Computed values

Compound	Space group	Case	Method	Remark	Result
zinc-blende InP	F-43m	In on P's site, net spin 3 μB at charge +1 and 2 μB at charge 0	r2SCAN	such energies were too low in their lab check	vertical emission energy for radiative capture of an electron by the defect in charge state +1 0.34 eV; E_opt (vertical), electron photoionization to the conduction band from charge 0 0.80 eV; vertical emission energy for radiative capture of a hole by the defect in charge state 0 0.23 eV; E_opt (vertical), hole photoionization to the valence band from charge +1 0.69 eV
the first transition state in the aqueous cleavage of the Ga-As bond of Ga(OH)2(H2O)-AsH2 (a cluster model of GaAs) by HF	-	no further explicit waters, etchant at 1 mol/L, a path on which the metal first binds the new group; at this point: Ga-F forms, Ga-O breaks and H transfer	B3LYP-D4/C-PCM	-	r(Ga–As_leaving) 2.416 Å; imaginary frequency magnitude 165 cm^-1; gallium–fluorine separation along the forming bond 2.517 Å; angle between the incoming and leaving groups at the reaction center 93 deg
adsorbate-free cubic-phase TaN(100) with structural distortion	-	surface Ta atom (bonded to 5 N, and to N of the adsorbate; 0.5 Å below the adsorbate-free surface's top heavy atom) beside intact adsorbed N2, surface coverage 0.65 nm⁻²	r2SCAN+rVV10	the thin slab distorts; the surface is metastable, as it has a lower form	smallest bond length d(Ta–N) 2.25 Å; longest Ta–N bond 2.33 Å; tantalum–nitrogen bond distance to the adsorbate 2.01 Å
aqueous [Pd(C2O4)2]²⁻	-	square planar, singlet, ligand bound by 4 carboxyl O; ligand, in any protonation state: oxalate	B3LYP-D4/C-PCM with no outer waters	-	Pd–O(carboxyl) distance 2.024 Å
gaseous CrO	-	name: chromium monoxide	ωB97M-V//ωB97X-D3(BJ)	a ground state's spin is unsure	adiabatic electron affinity 1.17 eV
aqueous conversion of [Y(C2H3O2)(OH)(H2O)5]⁺ (distorted dodecahedral, singlet, ligand bound by 2 carboxyl O) to [Y(C2H3O2)(OH)(H2O)6]⁺ (square antiprismatic, singlet, ligand bound by 1 carboxyl O)	-	balanced by liquid water; ligand, in any protonation state: acetate	PBE0-D3(BJ)/SMD//B3LYP-D4 with no outer waters	not checked against measurements	standard free energy change ΔG° at 25 °C 11.0 kJ mol⁻¹
TiN(111), with a full layer of NH in the places of the next N	-	reaction N-TiI3* + NH3 → N-TiI2(NH2)* + HI (co-reactant's ligand exchange; following N-H* + TiI4 → N-TiI3* + HI; the grafted Ti is bonded to one N and two NH of the surface), surface supercell of 0.93 nm²	transition-state theory on rev-vdW-DF2//r2SCAN+rVV10	r2SCAN+rVV10 missed its lab check on barriers; a higher saddle may lie on the way; the products lie above the transition state; the reference surface isn't in its lowest form	log10 of the gas-surface reaction rate in s⁻¹ per free site at a reactant gas pressure of 1 Torr and 100 °C -10.1; log10 of the gas-surface reaction rate in s⁻¹ per free site at a reactant gas pressure of 1 Torr and 200 °C -7.4; log10 of the gas-surface reaction rate in s⁻¹ per free site at a reactant gas pressure of 1 Torr and 300 °C -5.6; log10 of the gas-surface reaction rate in s⁻¹ per free site at a reactant gas pressure of 1 Torr and 400 °C -4.3; log10 k (s⁻¹) for barrier crossing from the adsorbed state, 100 °C -9.3; log10 k (s⁻¹) for barrier crossing from the adsorbed state, 200 °C -4.7
monoclinic HfO2	P21/c	Ta on Hf's site next to interstitial N, charge +1, spin 1/2, about C1 symmetry, nucleus: O with 2 Hf at 2.07 Å and 1 Ta at 2.09 Å, 2.61 Å from the atom with the most spin	DD-PBE0 on HSE06 geometries	this charge is never the stable one	a_iso(¹⁷O) -7.67 MHz; anisotropic part b of the ¹⁷O hyperfine interaction (A∥ = a_iso + 2b) -4.58 MHz; atomic spin population (Voronoi partitioning) 0.025 electrons
SiO₂/Si₀.₇₅Ge₀.₂₅(110) strained to Si	-	O atom (bonded to 2 Si at 1.64 Å with an angle of 123°; 2.7 Å from the defect's centre; 3.6 Å into the amorphous SiO2 from the interface) at a Si dangling bond (backed by three O) with added OH (charge 0; 4.5 Å into the amorphous SiO2 from the interface) in a stack	PBEsol ΔSCF on HSE06 geometries	atoms' shifts narrowly missed their lab check; one small model of the interface	O 1s CLS vs. mean BE inside defect-free a-SiO₂ 0.14 eV; O 1s ΔBE (initial-state part, ref. mean BE inside a-SiO₂ without the defect) 0.37 eV; O 1s binding energy shift arising from final-state effects, relative to the average line inside the amorphous SiO₂ in the absence of the defect -0.23 eV
ordered In₀.₇₅Al₀.₂₅As	P4̄3m	gold substituting for aluminum (Au_Al), alloy with ordered site occupancies	HSE06	a lower state may be missing	max. stable charge state q 1 e
HfSiO4	I41/amd	Mn on Hf's site, charge +1, spin 2, about Cs symmetry, nucleus: Si with 4 O at 1.59 to 1.64 Å, 2.64 Å from the atom with the most spin	r2SCAN on HSE06 geometries	the ground state is unsure; the isotropic part lacks core polarization	A_iso(²⁹Si) -3.67 MHz; anisotropic HF interaction constant b for ²⁹Si (defined by A∥ = a + 2b) -0.79 MHz
gaseous SiBr	-	name: bromosilylidyne radical	binary-encounter-Bethe (BEB) theory on G0W0 levels//ωB97X-D3(BJ)	this method missed its lab check	maximum total ionisation cross section by electron impact 8.52 Å²
SiF₃-OSiH₃ + H2O Si-O bond-cleavage step in water with CH3COOH help, on a cluster model of SiO₂	-	microsolvated by 3 extra waters, 1 mol/L etchant, associative route	PBE0-D3(BJ)/SMD//B3LYP-D4	this method missed its lab check	Gibbs free energy of activation ΔG‡ at 25 °C for the greatest climb from the reactants or any previously reached minimum 33.1 kJ mol⁻¹; per-bond log10 TST rate (rate in s⁻¹) for 1 M etchant at T = 25 °C 7.0
amorphous In-Ga-Zn oxide (In:Ga:Zn = 2:3:1)	-	O atom (bonded to 1 In, 2 Ga and 1 Zn; to 1 In and 2 Ga without the defect; 2.64 Å from the defect) at interstitial H (charge -1; as H on metal; nearest metals Ga at 1.7 Å, Zn at 1.7 Å, Ga at 2.5 Å, In at 3.5 Å and In at 3.6 Å)	LAK on r2SCAN geometries	such values missed their lab check; a learned potential made the glass; usually not the lowest form at this charge; includes a lasting rearrangement of the glass; the sign means little, as η is near 1	nuclear quadrupole coupling constant C_Q of ¹⁷O 1.74 MHz
amorphous oxide with a metal composition of In:Ga:Zn = 2:1:3	-	O atom (bonded to 1 In and 3 Zn; 1.75 Å from the defect) at an O vacancy (charge +2; the missing O was bonded to 2 In and 2 Zn; nearest metals Zn at 1.8 Å, In at 2.6 Å, Zn at 2.6 Å, In at 2.7 Å and In at 3.4 Å)	r2SCAN	such values missed their lab check; a learned potential made the glass; includes a lasting rearrangement of the glass; the sign means little, as η is near 1	nuclear quadrupole coupling constant C_Q of ¹⁷O -2.76 MHz; EFG tensor asymmetry 0.93
a single Mn adatom on bare AlN(10-10)	-	-	transition-state theory on rev-vdW-DF2 with r2SCAN+rVV10's prefactor	the same calculation in r2SCAN+rVV10 missed its lab check on barriers; the prefactor is assumed, and may be tenfold off	single-path hopping rate in the second most favorable direction at 25 °C 4.2e-09 s⁻¹; single-path hopping rate in the second most favorable direction at 100 °C 6.3e-05 s⁻¹
oxygen vacancy near the a-La₂O₃/a-SiO₂ interface	-	2-coordinated site (all Si) in a-SiO₂, 4.4 Å away from interface 1, E_F at the top of the a-La₂O₃ valence band, μ set by molecular O₂	HSE06	one site in one model; not checked against measurements	ΔE_f, charge state 0 5.47 eV
transition state of the gas-phase ligand exchange Ti(N(CH3)2)2Cl2 + SiH2Cl2 → Ti(N(CH3)2)Cl3 + SiH2ClN(CH3)2	-	S = 0 pathway, step 1 of 2	ωB97X-D3(BJ)	-	imaginary frequency magnitude 86 cm^-1; net Hirshfeld charge on the first reactant moiety 0.01 e
amorphous In-Zn oxide (In:Zn = 5:1)	-	O atom (bonded to 1 In and 3 Zn; 3.67 Å from the defect) at interstitial H (charge -1; as H on metal; nearest metals In at 1.9 Å, In at 2.0 Å, In at 2.9 Å, Zn at 3.1 Å and Zn at 3.4 Å)	LAK on r2SCAN geometries	such values missed their lab check; a learned potential made the glass; usually not the lowest form at this charge	nuclear quadrupole coupling constant C_Q of ¹⁷O 1.76 MHz
Ni₂Al₃	P3̄m1	sodium diffusion via vacancies, replacing aluminum, with an aluminum-site vacancy as its partner	RPBE on r2SCAN geometries	not checked against measurements; the host rearranges differently round the pair and the lone vacancy	solute–vacancy binding energy (positive = attractive) 1.33 eV
ordered Hf₀.₅Zr₀.₅O₂	Pc	complex of aluminum substituting for zirconium and tungsten substituting for hafnium (Al_Zr–W_Hf), polar orthorhombic phase, Hf and Zr in alternate (001) planes, charge -1, spin 1, about C1 symmetry, nucleus: W with 7 O at 2.02 to 2.27 Å, part of the defect and with the most spin	PBEsol on HSE06 geometries	-	atomic spin population (Voronoi partitioning) 1.385 electrons
OH-terminated α-cristobalite SiO₂(101) bearing 4.9 single Si–OH groups per square nanometer	-	N atom (in a molecule with no bond to the surface; bonded to 2 H and N; accepting an H bond from O, donating an H bond to O) of intact adsorbed Me2NNH2, surface coverage 0.61 nm⁻²	PBEsol ΔSCF on r2SCAN+rVV10 geometries	not checked against measurements	core-level N 1s binding-energy shift (relative to N bonded to 2 H and N in gaseous Me2NNH2) 0.82 eV
monoclinic ZrO2	P21/c	Nb on Zr's site next to interstitial F, charge -2, spin 1, about C1 symmetry, nucleus: Zr with 7 O at 2.08 to 2.25 Å, 3.51 Å from the atom with the most spin	DD-PBE0 on HSE06 geometries	-	atomic spin population (Voronoi partitioning) 0.007 electrons
alpha-Al2O3	R-3c	Mg on Al's site next to Mg on Al's site, charge +1, spin 3/2, about C1 symmetry, nucleus: O with 4 Al at 1.87 to 2.04 Å, 2.49 Å from the atom with the most spin	PBEsol on HSE06 geometries	the ground state is unsure	a_iso(¹⁷O) -3.57 MHz; anisotropic part b of the ¹⁷O hyperfine interaction (A∥ = a_iso + 2b) -8.89 MHz; ¹⁷O NQCC -1.12 MHz; atomic spin population (Voronoi partitioning) 0.167 electrons
reaction MoOCl₄* → MoOCl₃* + Cl* on Si-terminated Mo₃Si(110) precovered with 3.0 N(CH₃)₂ per nm²	-	A = 1.35 nm²	harmonic transition-state theory on r2SCAN+rVV10//rev-vdW-DF2	the same calculation in rev-vdW-DF2 missed its lab check on clean surfaces' barriers; the layer rearranges into a higher form than its reference, and a lower one may exist; may be too fast, as any rise to the separated fragments isn't counted	log10(k_1/s⁻¹), forward step, T = 200 °C 10.7; log10(k_1/s⁻¹), forward step, T = 300 °C 11.0; log10(k_1/s⁻¹), forward step, T = 400 °C 11.3; log10 of the unblocked reaction probability per gas-surface encounter at 300 °C (no blocking by the layer) 0.0
Si dangling bond back-bonded to three O atoms near the interface of SiO₂ on the polar (0001) and (000-1) faces of 4H-SiC	-	4.6 Å into the amorphous SiO2 from interface 1, the Si face, (0001), of 4H-SiC against SiO2, total charge +1, reaction: Si-H → bare Si + H on a nearby anion	HSE06	one path at one site in one model; the products have a lower arrangement; this method missed its lab check	energy of the final state relative to the neutral passivated site alone and a hole at the valence edge of 4H-SiC 1.90 eV
wurtzite BeO	P6₃mc	scandium substituting for beryllium (Sc_Be), Δμ_i = 0 for all elements, relative to the elemental phases	r2SCAN with HSE06 band edges	not converged with the cell's size; not checked against measurements	defect formation energy E^f for a mid-gap Fermi level 2.02 eV; stable charge state q at midgap E_F 1 e
CF₃CO on Ir(100)	-	-	optB88-vdW//rev-vdW-DF2	the same calculation in rev-vdW-DF2 missed its lab check	E_form using H₂O, CH₄, HF and H₂ gases as references 3.04 eV
Ta₂Si	I4/mcm	free-standing (100) slab, 0.41 nm thick,, 4 atomic layers thick, Si-terminated top and bottom, current in the [001] direction at 300 K	RPBE on rescaled r2SCAN geometries	not checked against measurements	ballistic conductance per unit width at E − E_F = -0.2 eV 4.84 G₀/nm; ballistic conductance per unit width at E − E_F = -0.1 eV 4.83 G₀/nm; ballistic conductance per unit width at E − E_F = +0.1 eV 3.76 G₀/nm; ballistic conductance per unit width at E − E_F = +0.2 eV 4.01 G₀/nm
alpha-Ga₂O₃	R3̄c	carbon substituting for oxygen (C_O), charge state +4, C relaxed off-center, resembling an interstitial–vacancy pair	PBEsol (partly with r2SCAN force constants) + T-matrix	not checked against measurements; the defect's scattering is probably a little low; a charged defect's resonance can depend on the cell's size	lowest resonance frequency of phonon scattering from scattering phase shifts, sharp and broad resonances alike 2.0 THz
CH₂CCHNCH on the (101) face of Al/Cu-terminated θ-CuAl₂	-	-	rev-vdW-DF2	this method missed its lab check	energy of formation from CH₄(g), NH₃(g) and H₂(g) 5.57 eV
bare MgO(100)	-	C atom (bonded to H, O and 2 C) of intact adsorbed AlMe2(OiPr), coverage 0.71 per nm²	PBEsol ΔSCF on r2SCAN+rVV10 geometries	its lab check passed, but had no case like this	C 1s core ionization energy (relative to the vacuum level of the surface with no adsorbate, calibrated using one experimental peak) 290.99 eV